Calculations on p-type carriers in CaMgO2 (space group #62) with HSE06+SOC yield a S at carrier concentration 1e+18 cm⁻³ and T = 900 K of 797 μV K⁻¹, a S at carrier concentration 1e+19 cm⁻³ and T = 900 K of 599 μV K⁻¹, a S at carrier concentration 1e+20 cm⁻³ and T = 900 K of 401 μV K⁻¹ and a S at carrier concentration 1e+21 cm⁻³ and T = 900 K of 204 μV K⁻¹. With r²SCAN+SOC, we obtain for holes in ottemannite Sn2S3 (space group Pnma) (remark: The undoped crystal's own electrons and holes change the coefficient by 10 μV/K or more up to 10¹⁹ per cm³ at 900 K, and the second set's often at heavier doping and lower temperature too. Those values hang on the gap, and on giving electrons and holes the same relaxation time. r2SCAN usually makes a gap too narrow. HSE06 gives these bands a gap of 1.24 eV) a S at carrier concentration 1e+18 cm⁻³ and T = 900 K of 46 μV K⁻¹, a S at carrier concentration 1e+19 cm⁻³ and T = 900 K of 426 μV K⁻¹, a S at carrier concentration 1e+20 cm⁻³ and T = 900 K of 272 μV K⁻¹ and a S at carrier concentration 1e+21 cm⁻³ and T = 900 K of 86 μV K⁻¹. Calculations on p-type carriers in Cu2SiO3 (space group #36) with HSE06+SOC yield a S at carrier concentration 1e+18 cm⁻³ and T = 900 K of 810 μV K⁻¹, a S at carrier concentration 1e+19 cm⁻³ and T = 900 K of 612 μV K⁻¹, a S at carrier concentration 1e+20 cm⁻³ and T = 900 K of 416 μV K⁻¹ and a S at carrier concentration 1e+21 cm⁻³ and T = 900 K of 232 μV K⁻¹. Calculations on free carriers (electrons) in KAlTe2 (space group #140) with r²SCAN+SOC yield a S at carrier concentration 1e+18 cm⁻³ and T = 900 K of -536 μV K⁻¹, a S at carrier concentration 1e+19 cm⁻³ and T = 900 K of -342 μV K⁻¹, a S at carrier concentration 1e+20 cm⁻³ and T = 900 K of -180 μV K⁻¹ and a S at carrier concentration 1e+21 cm⁻³ and T = 900 K of -89 μV K⁻¹. Calculations on holes in MgZnSe2 (space group Pna21) with HSE06+SOC yield a S at carrier concentration 1e+18 cm⁻³ and T = 900 K of 691 μV K⁻¹, a S at carrier concentration 1e+19 cm⁻³ and T = 900 K of 493 μV K⁻¹, a S at carrier concentration 1e+20 cm⁻³ and T = 900 K of 298 μV K⁻¹ and a S at carrier concentration 1e+21 cm⁻³ and T = 900 K of 125 μV K⁻¹. Calculations on free carriers (electrons) in wurtz-stannite Ag2CdGeS4 with HSE06+SOC yield a S at carrier concentration 1e+18 cm⁻³ and T = 900 K of -429 μV K⁻¹, a S at carrier concentration 1e+19 cm⁻³ and T = 900 K of -237 μV K⁻¹ and a S at carrier concentration 1e+20 cm⁻³ and T = 900 K of -88 μV K⁻¹. With HSE06+SOC, we obtain for p-type carriers in orthorhombic CsH2AsO4 (remark: The holes are so heavy that they may hop rather than move in bands, which the calculation assumes) a S at carrier concentration 1e+18 cm⁻³ and T = 900 K of 850 μV K⁻¹, a S at carrier concentration 1e+19 cm⁻³ and T = 900 K of 652 μV K⁻¹, a S at carrier concentration 1e+20 cm⁻³ and T = 900 K of 453 μV K⁻¹ and a S at carrier concentration 1e+21 cm⁻³ and T = 900 K of 254 μV K⁻¹. Calculations on p-type carriers in In4SeS3 (space group #31) with r²SCAN+SOC (remark: The undoped crystal's own electrons and holes change the coefficient by 10 μV/K or more up to 10¹⁸ per cm³ at 900 K, and the second set's often at heavier doping and lower temperature too. Those values hang on the gap, and on giving electrons and holes the same relaxation time. r2SCAN usually makes a gap too narrow. HSE06 gives these bands a gap of 1.48 eV) yield a S at carrier concentration 1e+18 cm⁻³ and T = 900 K of 573 μV K⁻¹, a S at carrier concentration 1e+19 cm⁻³ and T = 900 K of 543 μV K⁻¹, a S at carrier concentration 1e+20 cm⁻³ and T = 900 K of 347 μV K⁻¹ and a S at carrier concentration 1e+21 cm⁻³ and T = 900 K of 151 μV K⁻¹. Calculations on p-type carriers in CaGa2As2 (space group #166) with HSE06+SOC yield a S at carrier concentration 1e+18 cm⁻³ and T = 900 K of 78 μV K⁻¹, a S at carrier concentration 1e+19 cm⁻³ and T = 900 K of 209 μV K⁻¹ and a S at carrier concentration 1e+20 cm⁻³ and T = 900 K of 95 μV K⁻¹. With r²SCAN+SOC, we obtain for p-type carriers in t-ZrO2 a S at carrier concentration 1e+18 cm⁻³ and T = 900 K of 904 μV K⁻¹, a S at carrier concentration 1e+19 cm⁻³ and T = 900 K of 706 μV K⁻¹, a S at carrier concentration 1e+20 cm⁻³ and T = 900 K of 508 μV K⁻¹ and a S at carrier concentration 1e+21 cm⁻³ and T = 900 K of 311 μV K⁻¹. Calculations on p-type carriers in Sr2Ca(AsO4)2 (space group #166) with r²SCAN+SOC yield a S at carrier concentration 1e+18 cm⁻³ and T = 900 K of 862 μV K⁻¹, a S at carrier concentration 1e+19 cm⁻³ and T = 900 K of 664 μV K⁻¹, a S at carrier concentration 1e+20 cm⁻³ and T = 900 K of 466 μV K⁻¹ and a S at carrier concentration 1e+21 cm⁻³ and T = 900 K of 270 μV K⁻¹. With HSE06+SOC, we obtain for free carriers (electrons) in SrBiO3 (space group #14) a S at carrier concentration 1e+18 cm⁻³ and T = 900 K of -537 μV K⁻¹, a S at carrier concentration 1e+19 cm⁻³ and T = 900 K of -367 μV K⁻¹, a S at carrier concentration 1e+20 cm⁻³ and T = 900 K of -200 μV K⁻¹ and a S at carrier concentration 1e+21 cm⁻³ and T = 900 K of -89 μV K⁻¹. Calculations on p-type carriers in chalcopyrite BeSiN2 with HSE06+SOC yield a S at carrier concentration 1e+18 cm⁻³ and T = 900 K of 834 μV K⁻¹, a S at carrier concentration 1e+19 cm⁻³ and T = 900 K of 635 μV K⁻¹, a S at carrier concentration 1e+20 cm⁻³ and T = 900 K of 437 μV K⁻¹ and a S at carrier concentration 1e+21 cm⁻³ and T = 900 K of 243 μV K⁻¹. With HSE06+SOC, we obtain for holes in YAsSe (space group Pnma) a S at carrier concentration 1e+18 cm⁻³ and T = 900 K of -69 μV K⁻¹, a S at carrier concentration 1e+19 cm⁻³ and T = 900 K of -30 μV K⁻¹, a S at carrier concentration 1e+20 cm⁻³ and T = 900 K of 87 μV K⁻¹ and a S at carrier concentration 1e+21 cm⁻³ and T = 900 K of 88 μV K⁻¹. With HSE06+SOC, we obtain for p-type carriers in double perovskite Ba2CaMoO6 a S at carrier concentration 1e+18 cm⁻³ and T = 900 K of 854 μV K⁻¹, a S at carrier concentration 1e+19 cm⁻³ and T = 900 K of 655 μV K⁻¹, a S at carrier concentration 1e+20 cm⁻³ and T = 900 K of 457 μV K⁻¹ and a S at carrier concentration 1e+21 cm⁻³ and T = 900 K of 258 μV K⁻¹. Calculations on free carriers (electrons) in IrS2 (space group #62) with r²SCAN+SOC (remark: The undoped crystal's own electrons and holes change the coefficient by 10 μV/K or more up to 10¹⁹ per cm³ at 600 K and up to 10²⁰ at 900 K, and the second set's often at heavier doping and lower temperature too. Those values, of which some even have their sign reversed, hang on the gap, and on giving electrons and holes the same relaxation time. r2SCAN usually makes a gap too narrow. HSE06 gives these bands a gap of 1.11 eV) yield a S at carrier concentration 1e+18 cm⁻³ and T = 900 K of 86 μV K⁻¹, a S at carrier concentration 1e+19 cm⁻³ and T = 900 K of -54 μV K⁻¹, a S at carrier concentration 1e+20 cm⁻³ and T = 900 K of -342 μV K⁻¹ and a S at carrier concentration 1e+21 cm⁻³ and T = 900 K of -186 μV K⁻¹. Calculations on p-type carriers in Ca2Ga2Se2S3 (space group #164) with r²SCAN+SOC yield a S at carrier concentration 1e+18 cm⁻³ and T = 900 K of 678 μV K⁻¹, a S at carrier concentration 1e+19 cm⁻³ and T = 900 K of 482 μV K⁻¹, a S at carrier concentration 1e+20 cm⁻³ and T = 900 K of 286 μV K⁻¹ and a S at carrier concentration 1e+21 cm⁻³ and T = 900 K of 105 μV K⁻¹. With r²SCAN+SOC, we obtain for electrons in MgZnSi2P4 (space group I-4) a S at carrier concentration 1e+18 cm⁻³ and T = 900 K of -564 μV K⁻¹, a S at carrier concentration 1e+19 cm⁻³ and T = 900 K of -370 μV K⁻¹, a S at carrier concentration 1e+20 cm⁻³ and T = 900 K of -208 μV K⁻¹ and a S at carrier concentration 1e+21 cm⁻³ and T = 900 K of -96 μV K⁻¹. Calculations on p-type carriers in MgHgTe2 (space group #31) with HSE06+SOC yield a S at carrier concentration 1e+18 cm⁻³ and T = 900 K of 623 μV K⁻¹, a S at carrier concentration 1e+19 cm⁻³ and T = 900 K of 427 μV K⁻¹, a S at carrier concentration 1e+20 cm⁻³ and T = 900 K of 236 μV K⁻¹ and a S at carrier concentration 1e+21 cm⁻³ and T = 900 K of 78 μV K⁻¹. Calculations on electrons in BiCuP2Se6 (space group R-3) with HSE06+SOC yield a S at carrier concentration 1e+18 cm⁻³ and T = 900 K of -662 μV K⁻¹, a S at carrier concentration 1e+19 cm⁻³ and T = 900 K of -464 μV K⁻¹, a S at carrier concentration 1e+20 cm⁻³ and T = 900 K of -270 μV K⁻¹ and a S at carrier concentration 1e+21 cm⁻³ and T = 900 K of -81 μV K⁻¹. With r²SCAN+SOC, we obtain for free carriers (electrons) in C4H8Li2O8 (space group #2) (remark: The electrons are so heavy that they may hop rather than move in bands, which the calculation assumes) a S at carrier concentration 1e+18 cm⁻³ and T = 900 K of -746 μV K⁻¹, a S at carrier concentration 1e+19 cm⁻³ and T = 900 K of -547 μV K⁻¹, a S at carrier concentration 1e+20 cm⁻³ and T = 900 K of -348 μV K⁻¹ and a S at carrier concentration 1e+21 cm⁻³ and T = 900 K of -143 μV K⁻¹. Calculations on free carriers (electrons) in Na4TeO5 (space group #2) with r²SCAN+SOC yield a S at carrier concentration 1e+18 cm⁻³ and T = 900 K of -540 μV K⁻¹, a S at carrier concentration 1e+19 cm⁻³ and T = 900 K of -343 μV K⁻¹ and a S at carrier concentration 1e+20 cm⁻³ and T = 900 K of -161 μV K⁻¹. Calculations on free carriers (electrons) in pyrargyrite Ag3SbS3 (space group #161) with r²SCAN+SOC (remark: The undoped crystal's own electrons and holes change the coefficient by 10 μV/K or more up to 10¹⁸ per cm³ at 900 K, and the second set's often at heavier doping and lower temperature too. Those values hang on the gap, and on giving electrons and holes the same relaxation time. r2SCAN usually makes a gap too narrow. HSE06 gives these bands a gap of 1.44 eV) yield a S at carrier concentration 1e+18 cm⁻³ and T = 900 K of -585 μV K⁻¹, a S at carrier concentration 1e+19 cm⁻³ and T = 900 K of -479 μV K⁻¹, a S at carrier concentration 1e+20 cm⁻³ and T = 900 K of -286 μV K⁻¹ and a S at carrier concentration 1e+21 cm⁻³ and T = 900 K of -114 μV K⁻¹. Calculations on free carriers (electrons) in Ir2S3 (space group #60) with r²SCAN+SOC (remark: The undoped crystal's own electrons and holes change the coefficient by 10 μV/K or more up to 10¹⁹ per cm³ at 900 K, and the second set's often at heavier doping and lower temperature too. Those values hang on the gap, and on giving electrons and holes the same relaxation time. r2SCAN usually makes a gap too narrow. HSE06 gives these bands a gap of 1.70 eV) yield a S at carrier concentration 1e+18 cm⁻³ and T = 900 K of -344 μV K⁻¹, a S at carrier concentration 1e+19 cm⁻³ and T = 900 K of -595 μV K⁻¹, a S at carrier concentration 1e+20 cm⁻³ and T = 900 K of -408 μV K⁻¹ and a S at carrier concentration 1e+21 cm⁻³ and T = 900 K of -213 μV K⁻¹.